Simulation summary

Formula & Space group & Theory & Heat of formation [eV/atom] \\
\hline
Ti$_{15}$BaC$_{12}$O$_6$ & P-31m, trigonal & r2SCAN & -1.66 \\